HfSn3S8 (space group Pm, No. 6), neutral vacant S site (Va_{S}) (site 4 of 8), 24-atom cell by HSE06+D3(BJ) -> computed largest energy gap near the Fermi level 0.258 eV, computed E_LUMO − E_HOMO 0.148 eV
Ca5Pd4Ag (space group P4/mmm), (101) surface, 13.7 Å film by optB88-vdW -> computed bandgap energy 0.00 eV
Ca2PtO4 (space group Pbam) by HSE06 -> V/N 12.5 A^3/atom
Co4MnAlGa2 (space group P4/mmm, No. 123) by HSEsol -> total magnetic moment per atom 0.93 Bohr magnetons per atom
MgFe2Pd9 (space group P4/mmm, No. 123), neutral vacant Pd site (Va_{Pd}) (site 1 of 4), 48-atom cell by PBEsol -> density of states within about 0.4 eV of the Fermi energy 0.855 states/eV per atom, spin polarisation of the electronic states near the Fermi level -26.38 %, net μ_spin per cell 33.16 Bohr magnetons, maximum spin magnetic moment on a single atom 3.263 Bohr magnetons
Li2AgTlCl6 (space group R3), Ti substituting for Tl, 1 in 4 by HSE06 (remark: doubtful: a missing or small moment may come from starting with too little spin, or none) -> substitution energy E_sub -3.76 eV
Ti2TeSe6, Po dopant on a Te site (Po_{Te}) in a sheet, 1 in 5 by HSE06 -> EA 4.94 eV
Ag4In (space group I4/m, No. 87) by vdW-DF2 -> density of states within about 0.4 eV of the Fermi energy 0.302 states/eV per atom, polycrystalline shear modulus in the Voigt-Reuss-Hill approximation 11.65 GPa, E_Hill 32.41 GPa, elastic tensor component C11 61.42 GPa, elastic tensor component C12 38.59 GPa, elastic tensor component C13 47.25 GPa
LaMn2SiN(100) surface (space group Cmcm, No. 63), 7.6 Å film by N12 (remark: not the ground state; doubtful: it includes the strain energy of another functional's geometry) -> surface energy per unit area 2.05 J/m²
1T-CaI2, two-dimensional crystal, 2 layers by r²SCAN+D3(BJ)-ATM -> harmonic mean of the directional hole effective masses 0.605 m_0
MgLa3Zn4 (space group R-3m, No. 166) by MS1 (remark: doubtful: it includes the strain energy of another functional's geometry) -> ΔH_f -0.28 eV atom⁻¹
ZrCo6Si6(10-11) surface (space group P6/mmm, No. 191), 7.3 Å film by r2SCAN -> density of states within about 0.2 eV of the Fermi energy 0.665 states/eV per atom